1. Wulff shape of θ (C2/m) Al2O3, with water at a chemical potential of -1.0 eV from a free molecule's energy at 0 K, built from the faces (-201), (001), (010), (100): r2SCAN+rVV10 (remark: not checked against measurements) area share of the (100) faces 37 %, area share of the (001) faces 47 %, area share of the (-201) faces 0.0 %, area share of the (010) faces 16 %